CuF₆Li (space group C2/c, No. 15)
functional: r²SCAN+SOC
spin-splitting energy ΔE (VB): 0.00 meV
spin-splitting coefficient αVB: 0.00 eV Å
conduction band spin-splitting energy: 0.00 meV
k-linear conduction-band spin-splitting coefficient: 0.00 eV Å